Calculated properties

| formula | system | theory | remark | mixing enthalpy ΔH_mix with respect to Bi₂Se₃ and Sb₂Se₃ in the same 2D structure [meV per atom] |
|---|---|---|---|---|
| BiSb₅Se₉ | two-dimensional structure | optB88-vdW | doubtful: the cell and its end members may not have kept one structure | -0.614 |